Simulation summary

r2SCAN+rVV10 run on α-cristobalite SiO2 cut along the (101) plane and hydroxylated to 4.9 Q³ Si–OH groups per nm², etch step (*O)3SiH + HF(g) → (*O)3SiF + H2(g) (HF replacing H), computational cell spanning 1.63 nm² in the surface plane finished: highest occupied level of the slab (before the step, relative to vacuum) = -8.08 eV, lowest unoccupied level of the slab (before the step, relative to vacuum) = -1.38 eV, change in the cell's outward dipole (at the transition state, from the surface before the step) = -0.19 e Å
HSE06 on r2SCAN geometries run on InGaZnO4 with an amorphous structure, O atom (neighbours Ga at 1.82 Å (which has 3 O), Ga at 1.96 Å (5 O), In at 2.14 Å (6 O); 3.2 Å from the defect) at an O vacancy (charge +1; the missing O was bonded to 2 In and 1 Ga; nearest metals Ga at 1.9 Å, In at 2.1 Å, In at 3.0 Å, Ga at 3.7 Å and Ga at 3.7 Å) (remark: a learned potential made the glass; it may ionize in a larger cell; this form is never the stable one in HSE06) finished: net s spin on the atom (in its PAW sphere) = 0.005 electrons, net p spin on the atom (in its PAW sphere) = 0.033 electrons